Formula; Space group; System; Functional; Result
ZnMoO4; P2/c; -1.5% uniaxial strain along [001]; MACE-MPA-0 (machine-learned potential); lowest ω_opt(Γ) (< 0 if imaginary) 77.83 cm^-1
C15 TiCo2; Fd-3m, cubic; under biaxial strain of +2% in the (110) plane; DFT-PBEsol; lowest ω_opt(Γ) (< 0 if imaginary) -56.36 cm^-1
K2HgSiSe4; I-42m; -2.4% uniaxial strain along [001]; DFT (LDA); atomic volume 25 A^3/atom
Pd7Ga; Fm-3m; on the lattice of Pd7Sn; rev-vdW-DF2; DOS near EF (about ±0.2 eV) 1.433 states/eV per atom